Q: What does r2SCAN meta-GGA give for BaCa2Zn (Cmcm)?
A: The ΔHf is -0.09 eV per atom.

Q: What does r2SCAN meta-GGA give for K2P2O5F2 (C2/c)?
A: The effective mass of holes in the b direction is 12 m0 and the hole effective mass at 2 degrees from the crystallographic c direction is 16 m0.